## SrZrO3 (space group Pnma), +2.4% uniaxial strain along [100]
HSE06+BSE results
refractive index at 589 nm including excitonic effects: 2.161